{"compound": "w-Al0.67Sc0.33N(0001) capacitor (Pt(111) electrodes, shorted, V = 0)", "system": "8 cation planes thick, ordered alloy with zigzag chains of the rarer cation, fcc Pt strained to fit the film, abrupt single-domain model, with Nb in place of the metal of the electrode's first plane at its top interface, polarized away from the top interface", "method": "PBEsol on r²SCAN+rVV10 geometries", "remark": "not checked against measurements; an electrode reconstructed", "n-type barrier-height shift at the top interface compared with the unmodified one [eV]": -0.93}